Calculated properties

zinc-blende BeS (space group F$\bar{4}$3m, no. 216) by r2SCAN meta-GGA -> cohesive energy 4.60 eV per atom [expt.: cohesive energy 824 kJ/mol, or 4.27 eV per atom (heats of formation)]